First-principles data

Within HSE06 + SOC, free carriers (electrons) in Ba2Sr(AsO4)2 in R-3m, No. 166 is found to have a Seebeck coefficient S at T = 900 K and doping concentration 1e+18 cm⁻³ of -522 μV/K, a Seebeck coefficient S at T = 900 K and doping concentration 1e+19 cm⁻³ of -326 μV/K and a Seebeck coefficient S at T = 900 K and doping concentration 1e+20 cm⁻³ of -146 μV/K.
Hole transport in Y3In3HfSe8 in R-3m, No. 166 was studied in HSE06 + SOC, where its Seebeck coefficient S at T = 900 K and doping concentration 1e+18 cm⁻³ equals 287 μV/K, its Seebeck coefficient S at T = 900 K and doping concentration 1e+19 cm⁻³ equals 272 μV/K and its Seebeck coefficient S at T = 900 K and doping concentration 1e+20 cm⁻³ equals 112 μV/K.
Within HSE06 + SOC, hole transport in borcarite (Ca4Mg[B4O6(OH)6](CO3)2) (remark: The holes are so heavy that they may hop rather than move in bands, which the calculation assumes) is found to have a Seebeck coefficient S at T = 900 K and doping concentration 1e+18 cm⁻³ of 820 μV/K, a Seebeck coefficient S at T = 900 K and doping concentration 1e+19 cm⁻³ of 621 μV/K, a Seebeck coefficient S at T = 900 K and doping concentration 1e+20 cm⁻³ of 423 μV/K and a Seebeck coefficient S at T = 900 K and doping concentration 1e+21 cm⁻³ of 228 μV/K.
Within HSE06 + SOC, electrons in Rb2SnO2 in P212121 is found to have a Seebeck coefficient S at T = 900 K and doping concentration 1e+18 cm⁻³ of -728 μV/K, a Seebeck coefficient S at T = 900 K and doping concentration 1e+19 cm⁻³ of -530 μV/K, a Seebeck coefficient S at T = 900 K and doping concentration 1e+20 cm⁻³ of -333 μV/K and a Seebeck coefficient S at T = 900 K and doping concentration 1e+21 cm⁻³ of -140 μV/K.
Free carriers (electrons) in Cu2CdGeTe4 in I-42m, No. 121 was studied in HSE06 + SOC, where its Seebeck coefficient S at T = 900 K and doping concentration 1e+18 cm⁻³ equals -162 μV/K, its Seebeck coefficient S at T = 900 K and doping concentration 1e+19 cm⁻³ equals -305 μV/K, its Seebeck coefficient S at T = 900 K and doping concentration 1e+20 cm⁻³ equals -158 μV/K and its Seebeck coefficient S at T = 900 K and doping concentration 1e+21 cm⁻³ equals -54 μV/K.
Within HSE06 + SOC, free carriers (electrons) in CaZn7O8 in P3m1, No. 156 is found to have a Seebeck coefficient S at T = 900 K and doping concentration 1e+18 cm⁻³ of -471 μV/K, a Seebeck coefficient S at T = 900 K and doping concentration 1e+19 cm⁻³ of -277 μV/K and a Seebeck coefficient S at T = 900 K and doping concentration 1e+20 cm⁻³ of -110 μV/K.
Within HSE06 + SOC, hole transport in BaHf(BO3)2 in R-3c, No. 167 is found to have a Seebeck coefficient S at T = 900 K and doping concentration 1e+18 cm⁻³ of 781 μV/K, a Seebeck coefficient S at T = 900 K and doping concentration 1e+19 cm⁻³ of 583 μV/K, a Seebeck coefficient S at T = 900 K and doping concentration 1e+20 cm⁻³ of 385 μV/K and a Seebeck coefficient S at T = 900 K and doping concentration 1e+21 cm⁻³ of 191 μV/K.
Hole transport in MoTe4Br in P-1, No. 2 was studied in HSE06 + SOC, where its Seebeck coefficient S at T = 900 K and doping concentration 1e+18 cm⁻³ equals 672 μV/K, its Seebeck coefficient S at T = 900 K and doping concentration 1e+19 cm⁻³ equals 509 μV/K, its Seebeck coefficient S at T = 900 K and doping concentration 1e+20 cm⁻³ equals 312 μV/K and its Seebeck coefficient S at T = 900 K and doping concentration 1e+21 cm⁻³ equals 122 μV/K.
Hole transport in Pb2MgWO6 in Fm-3m, No. 225 was studied in r2SCAN + SOC, where its Seebeck coefficient S at T = 900 K and doping concentration 1e+18 cm⁻³ equals 734 μV/K, its Seebeck coefficient S at T = 900 K and doping concentration 1e+19 cm⁻³ equals 537 μV/K, its Seebeck coefficient S at T = 900 K and doping concentration 1e+20 cm⁻³ equals 345 μV/K and its Seebeck coefficient S at T = 900 K and doping concentration 1e+21 cm⁻³ equals 194 μV/K.
Within r2SCAN + SOC, hole transport in ordered CuIn0.5Ga0.5Te2 in I-4, No. 82 (remark: The undoped crystal's own electrons and holes change the coefficient by 10 μV/K or more up to 10¹⁸ per cm³ at 600 K and up to 10¹⁹ at 900 K, and the second set's often at heavier doping and lower temperature too. Those values, of which some even have their sign reversed, hang on the gap, and on giving electrons and holes the same relaxation time. r2SCAN usually makes a gap too narrow. HSE06 gives these bands a gap of 1.00 eV) is found to have a Seebeck coefficient S at T = 900 K and doping concentration 1e+18 cm⁻³ of -20 μV/K, a Seebeck coefficient S at T = 900 K and doping concentration 1e+19 cm⁻³ of 368 μV/K, a Seebeck coefficient S at T = 900 K and doping concentration 1e+20 cm⁻³ of 225 μV/K and a Seebeck coefficient S at T = 900 K and doping concentration 1e+21 cm⁻³ of 97 μV/K.
Within r2SCAN + SOC, hole transport in Li2SnF6 in P42/mnm, No. 136 is found to have a Seebeck coefficient S at T = 900 K and doping concentration 1e+18 cm⁻³ of 810 μV/K, a Seebeck coefficient S at T = 900 K and doping concentration 1e+19 cm⁻³ of 612 μV/K, a Seebeck coefficient S at T = 900 K and doping concentration 1e+20 cm⁻³ of 414 μV/K and a Seebeck coefficient S at T = 900 K and doping concentration 1e+21 cm⁻³ of 224 μV/K.
Free carriers (electrons) in InB3O6 in C2, No. 5 was studied in HSE06 + SOC, where its Seebeck coefficient S at T = 900 K and doping concentration 1e+18 cm⁻³ equals -574 μV/K, its Seebeck coefficient S at T = 900 K and doping concentration 1e+19 cm⁻³ equals -377 μV/K and its Seebeck coefficient S at T = 900 K and doping concentration 1e+20 cm⁻³ equals -190 μV/K.
Free carriers (electrons) in Ba2MgS3 in Pnma, No. 62 was studied in HSE06 + SOC, where its Seebeck coefficient S at T = 900 K and doping concentration 1e+18 cm⁻³ equals -544 μV/K, its Seebeck coefficient S at T = 900 K and doping concentration 1e+19 cm⁻³ equals -347 μV/K and its Seebeck coefficient S at T = 900 K and doping concentration 1e+20 cm⁻³ equals -163 μV/K.
Hole transport in tetragonal rutile SnO2 was studied in r2SCAN + SOC, where its Seebeck coefficient S at T = 900 K and doping concentration 1e+18 cm⁻³ equals 707 μV/K, its Seebeck coefficient S at T = 900 K and doping concentration 1e+19 cm⁻³ equals 509 μV/K, its Seebeck coefficient S at T = 900 K and doping concentration 1e+20 cm⁻³ equals 315 μV/K and its Seebeck coefficient S at T = 900 K and doping concentration 1e+21 cm⁻³ equals 147 μV/K.
Within r2SCAN + SOC, electrons in LaYO2(O2) in Cm is found to have a Seebeck coefficient S at T = 900 K and doping concentration 1e+18 cm⁻³ of -792 μV/K, a Seebeck coefficient S at T = 900 K and doping concentration 1e+19 cm⁻³ of -593 μV/K, a Seebeck coefficient S at T = 900 K and doping concentration 1e+20 cm⁻³ of -396 μV/K and a Seebeck coefficient S at T = 900 K and doping concentration 1e+21 cm⁻³ of -205 μV/K.
Hole transport in ordered Mg0.5Cd0.5Te0.75Se0.25 in C2, No. 5 was studied in r2SCAN + SOC, where its Seebeck coefficient S at T = 900 K and doping concentration 1e+18 cm⁻³ equals 681 μV/K, its Seebeck coefficient S at T = 900 K and doping concentration 1e+19 cm⁻³ equals 483 μV/K, its Seebeck coefficient S at T = 900 K and doping concentration 1e+20 cm⁻³ equals 290 μV/K and its Seebeck coefficient S at T = 900 K and doping concentration 1e+21 cm⁻³ equals 122 μV/K.
Hole transport in SrHfSi3O9 in P-6c2, No. 188 was studied in r2SCAN + SOC, where its Seebeck coefficient S at T = 900 K and doping concentration 1e+18 cm⁻³ equals 796 μV/K, its Seebeck coefficient S at T = 900 K and doping concentration 1e+19 cm⁻³ equals 598 μV/K, its Seebeck coefficient S at T = 900 K and doping concentration 1e+20 cm⁻³ equals 400 μV/K and its Seebeck coefficient S at T = 900 K and doping concentration 1e+21 cm⁻³ equals 200 μV/K.
Within HSE06 + SOC, hole transport in KLi6TaO6 in R-3m, No. 166 is found to have a Seebeck coefficient S at T = 900 K and doping concentration 1e+18 cm⁻³ of 804 μV/K, a Seebeck coefficient S at T = 900 K and doping concentration 1e+19 cm⁻³ of 606 μV/K, a Seebeck coefficient S at T = 900 K and doping concentration 1e+20 cm⁻³ of 410 μV/K and a Seebeck coefficient S at T = 900 K and doping concentration 1e+21 cm⁻³ of 233 μV/K.
Within HSE06 + SOC, hole transport in Sc3OsC4 in C2/m, No. 12 is found to have a Seebeck coefficient S at T = 900 K and doping concentration 1e+18 cm⁻³ of 30 μV/K, a Seebeck coefficient S at T = 900 K and doping concentration 1e+19 cm⁻³ of 30 μV/K, a Seebeck coefficient S at T = 900 K and doping concentration 1e+20 cm⁻³ of 30 μV/K and a Seebeck coefficient S at T = 900 K and doping concentration 1e+21 cm⁻³ of 31 μV/K.
Within HSE06 + SOC, free carriers (electrons) in Ag2CdSnTe3S in Cm, No. 8 is found to have a Seebeck coefficient S at T = 900 K and doping concentration 1e+18 cm⁻³ of -311 μV/K, a Seebeck coefficient S at T = 900 K and doping concentration 1e+19 cm⁻³ of -227 μV/K and a Seebeck coefficient S at T = 900 K and doping concentration 1e+20 cm⁻³ of -128 μV/K.
Within r2SCAN + SOC, hole transport in ordered W0.5Mo0.5Te2 in Cmm2, No. 35 (remark: The undoped crystal's own electrons and holes change the coefficient by 10 μV/K or more up to 10¹⁹ per cm³ at 900 K, and the second set's often at heavier doping and lower temperature too. Those values hang on the gap, and on giving electrons and holes the same relaxation time. r2SCAN usually makes a gap too narrow. HSE06 gives these bands a gap of 1.07 eV) is found to have a Seebeck coefficient S at T = 900 K and doping concentration 1e+18 cm⁻³ of 112 μV/K, a Seebeck coefficient S at T = 900 K and doping concentration 1e+19 cm⁻³ of 452 μV/K, a Seebeck coefficient S at T = 900 K and doping concentration 1e+20 cm⁻³ of 288 μV/K and a Seebeck coefficient S at T = 900 K and doping concentration 1e+21 cm⁻³ of 129 μV/K.
Within HSE06 + SOC, electrons in Sr3MgSb2O9 in P-3m1 is found to have a Seebeck coefficient S at T = 900 K and doping concentration 1e+18 cm⁻³ of -483 μV/K, a Seebeck coefficient S at T = 900 K and doping concentration 1e+19 cm⁻³ of -288 μV/K and a Seebeck coefficient S at T = 900 K and doping concentration 1e+20 cm⁻³ of -118 μV/K.
Free carriers (electrons) in La3AlO6 in Cmc21, No. 36 was studied in r2SCAN + SOC, where its Seebeck coefficient S at T = 900 K and doping concentration 1e+18 cm⁻³ equals -774 μV/K, its Seebeck coefficient S at T = 900 K and doping concentration 1e+19 cm⁻³ equals -575 μV/K, its Seebeck coefficient S at T = 900 K and doping concentration 1e+20 cm⁻³ equals -378 μV/K and its Seebeck coefficient S at T = 900 K and doping concentration 1e+21 cm⁻³ equals -184 μV/K.
Within HSE06 + SOC, hole transport in Sr3Al2P4 in C2/c, No. 15 is found to have a Seebeck coefficient S at T = 900 K and doping concentration 1e+18 cm⁻³ of 586 μV/K, a Seebeck coefficient S at T = 900 K and doping concentration 1e+19 cm⁻³ of 389 μV/K, a Seebeck coefficient S at T = 900 K and doping concentration 1e+20 cm⁻³ of 202 μV/K and a Seebeck coefficient S at T = 900 K and doping concentration 1e+21 cm⁻³ of 71 μV/K.